Calculated properties

1. HfPd₂P₂ in P-3m1: PET-OMat-S (machine-learned potential) (remark: without LO-TO splitting) highest optical phonon frequency at Γ 318 cm-1
2. Ca₄N₂HI in R-3m: DFT (PBEsol) (remark: without LO-TO splitting) highest optical phonon frequency at Γ 775 cm-1
3. SbAlF₆ in R-3, on the lattice of IrAlF6: DFT (PBEsol) (remark: without LO-TO splitting) highest optical phonon frequency at Γ 597 cm-1
4. WC-type NbN in P-6m2, at 5 GPa: DFT (PBEsol) (remark: without LO-TO splitting) highest optical phonon frequency at Γ 566 cm-1